DFT results

Calculations on Cd$_{2}$SeTe in R3m with bond-order (force field) yield a volume of 30.7 Å³/atom.
With PBE+D3(BJ), we obtain for NbYSe$_{2}$Te$_{2}$ in P$\bar{6}$m2 a density of states within about 0.2 eV of the Fermi level of 0.840 states/eV per atom.
Calculations on HfSi$_{4}$C$_{5}$ in I$\bar{4}$ with MACE-MPA-0 (machine-learned potential) yield an energy of formation of -0.09 eV/atom.
Calculations on a sheet of Bi$_{3}$GaIn$_{2}$S$_{9}$ with PBEsol (remark: doubtful) yield an ionization energy of 6.08 eV.